Q: What does r²SCAN give for Zr3Hf6CsN12 [P31m]?
A: The compression modulus is 83 GPa.

Task: estimate the r²SCAN result for TaZnGa2 [I-4m2].
Answer: compression modulus 141 GPa

Task: estimate the r²SCAN result for PtLaBaSi3 [Cmme].
Answer: compression modulus 82 GPa

Q: What does r²SCAN give for Y5Ru2O12 [C2/m]?
A: The compression modulus is 167 GPa.

Task: estimate the r²SCAN result for Ba4In3TcO12 [Im-3m].
Answer: compression modulus 131 GPa

Q: What does r²SCAN give for Pt2SbTe3 [C2/m]?
A: The compression modulus is 50 GPa.

Task: estimate the r²SCAN result for CrGd2O6 [C2/c].
Answer: compression modulus 95 GPa

Task: estimate the r2SCAN+rVV10 result for RbSbO3 [Pnn2].
Answer: compression modulus 94 GPa

Task: estimate the r2SCAN+rVV10 result for Ni3Sb2Se [Cmcm].
Answer: compression modulus 128 GPa

Q: What does r²SCAN give for Fe5Al8 [I-43m]?
A: The compression modulus is 133 GPa.

Task: estimate the r²SCAN result for Ta6Ba3Si4O26 [P-62m].
Answer: compression modulus 111 GPa

Task: estimate the r²SCAN result for Au2Ti2C [P-3m1].
Answer: compression modulus 152 GPa

Task: estimate the GGA-PBEsol result for Y3BiTi4O14 [C2/c].
Answer: compression modulus 191 GPa

Q: What does r2SCAN+rVV10 give for CrTa2Re2O15 [P-1]?
A: The compression modulus is 48 GPa.

Q: What does r2SCAN+rVV10 give for Cd2Ca2As2S [R-3m]?
A: The compression modulus is 59 GPa.

Q: What does r²SCAN give for W2FeBa3O12 [C2/c]?
A: The compression modulus is 64 GPa.

Task: estimate the r²SCAN result for BaBiO3 [P-1].
Answer: compression modulus 87 GPa
Measurements on BaBiO3 (C2/m) find a bulk modulus of 157 GPa (high-pressure X-ray diffraction).

Task: estimate the GGA-PBEsol result for VNb2C3 [P4/nmm].
Answer: compression modulus 316 GPa

Task: estimate the r²SCAN result for Al6Zr5C9 [R-3m].
Answer: compression modulus 203 GPa

Task: estimate the r2SCAN+D4 result for ThS2 (thorium disulphide) [P-3m1].
Answer: compression modulus 27 GPa
As measured, ThS2 (Pnma) has a bulk modulus of 195 GPa.

Task: estimate the r²SCAN result for L21 InCu2Tb.
Answer: compression modulus 96 GPa

Q: What does GGA-PBEsol give for TaNbB2 [Amm2]?
A: The compression modulus is 291 GPa.

Q: What does r2SCAN+rVV10 give for Si2O3S [C2/m]?
A: The compression modulus is 18 GPa.

Task: estimate the r2SCAN+rVV10 result for SmBr3 (samarium tribromide) [Cmcm].
Answer: compression modulus 27 GPa

Task: estimate the GGA-PBEsol result for CsK2 [Fd-3m].
Answer: compression modulus 3 GPa

Q: What does r2SCAN+rVV10 give for Y3BiO6 [R-3]?
A: The compression modulus is 144 GPa.

Q: What does r²SCAN give for Sr2CeZrO6 [P21/c]?
A: The compression modulus is 139 GPa.

Task: estimate the GGA-PBEsol result for AlZnCuPt4Li [P4/mmm].
Answer: compression modulus 179 GPa

Q: What does r²SCAN give for Sc17KSe25 [P1]?
A: The compression modulus is 24 GPa.

Q: What does r²SCAN give for Sc2Sr3Si3O12 [Ia-3d]?
A: The compression modulus is 140 GPa.

Task: estimate the r²SCAN result for Mo6C5 [P63/mmc].
Answer: compression modulus 337 GPa

Task: estimate the r²SCAN result for Tl3Pd5 [Cmcm].
Answer: compression modulus 117 GPa